We ran r2SCAN on the (101) surface of Nb4CrSi3 (I4/mcm) and found that its work function φ is 4.05 eV.
We ran r2SCAN on the (100) surface of CaCoSi2 (P21/m) (no spin) and found that its work function φ is 2.55 eV.
When the (010) surface plane of Zr3NbC (#12) is calculated with r2SCAN, the work function φ is 3.90 eV.
We ran r2SCAN on the (011) surface plane of V3BO6 (#62) and found that its work function φ is 4.04 eV.
We ran r2SCAN on the (131) surface plane of MnCoB3 (#63) and found that its work function φ is 5.01 eV.
We ran r2SCAN on the (001) surface plane of ScHf2Sb (#82) and found that its work function φ is 3.68 eV.
We ran r2SCAN+rVV10 on the (110) surface plane of Pd3Ge2 (#63) and found that its work function φ is 4.71 eV.
When the (201) surface plane of Na7Cd5 (#12) is calculated with r2SCAN+rVV10, the work function φ is 2.56 eV.